Calculated properties

* Sn2PdLa8 in C2/m, #12, (001) facet, 6.4 Å film: HSE06 hybrid DFT (remark: doubtful: it includes the strain energy of another functional's geometry) γ_surf 0.84 J m⁻²
* Cd15Mg6Sb2Te19 in P1, #1, far pair: GGA-PBEsol (remark: doubtful) defect pairing energy (negative when pairing is favourable) 0.454 eV
* ordered Sc0.2In0.8N in Cm, #8, (010) facet, 3.5 Å film: GGA-PBEsol ionization potential (IP) 4.77 eV
* Al3Ag5 in C2/m, #12, (100) facet, 4.6 Å film: TM work function 4.27 eV
* Hf3TiIn in Cmcm, Ta substituting for Hf (site 2 of 3), 3.33% Ta: r2SCAN meta-GGA lattice parameter a 4.136 Å, unit-cell edge length b 22.93 Å, length of lattice vector c 4.404 Å, average of the 12 shortest interatomic distances from the doping site 3.057 Å, relative change in mean atomic volume -0.504 %
* La2Sb in P4/nmm, (001) surface, 9.0 Å film: HSE06 hybrid DFT (remark: doubtful: it includes the strain energy of another functional's geometry) γ_surf 0.68 J m⁻²
* Ag5Se in P-62m, #189, neutral Se vacancy (V_Se), 36-atom cell: HSE12s DOS within ~0.4 eV of EF 0.165 states/eV per atom
* CdCs2GeTe4 in I-42m, #121, (100) facet, 18.0 Å film: HSE06 hybrid DFT E_vac − E_CBM 3.83 eV
* Pt3Mn2Ti in Cmmm, #65, (010) facet, 11.8 Å film: GGA-PBEsol (remark: not the ground state) work function 4.63 eV
* WMo3S2Se6 in P-6m2: HSE06+D3(BJ) calculated largest energy gap near the Fermi level 0.921 eV, calculated HOMO-LUMO energy gap ΔEHL 0.921 eV
* ordered Hg0.5Zn0.5S0.75Te0.25 in P3m1, #156: r²SCAN+D4 (remark: doubtful: it includes the strain energy of another functional's geometry) formation energy per atom -0.49 eV/atom
* Ca3SbBr3 in Pm-3m, #221, neutral Ca vacancy (V_Ca), 28-atom cell: HSE06 hybrid DFT calculated largest energy gap near the Fermi level 1.586 eV, calculated HOMO-LUMO energy gap ΔEHL 0.418 eV, net magnetic moment of the simulation cell (spin only) 2 μB, largest atomic spin magnetic moment 0.497 μB
* AuLa3O6 in P2/m, #10: GGA-PBEsol median of the energy distribution of optical transitions 7.171 eV
* Al2NbHf3C2 in P3m1, #156: r²SCAN+SOC (remark: doubtful: it includes the strain energy of another functional's geometry) formation energy per atom -0.76 eV/atom
* RhZrMg2 in F-43m, #216, neutral Mg vacancy (V_Mg) (next to 4 Mg and 4 Zr), 32-atom cell: r2SCAN meta-GGA DOS within ~0.4 eV of EF 0.680 states/eV per atom
* MoZr4C4 in I4/m, #87: r2SCAN meta-GGA DOS within ~0.4 eV of EF 0.414 states/eV per atom